Calculated properties

When gold in contact with O-terminated diamond (110) is calculated with DFT-r2SCAN, the interface energy is 2.79 J/m².

When diiridium phosphide in contact with aluminum phosphide (001) is calculated with DFT-r2SCAN, the interface energy is 0.65 J/m².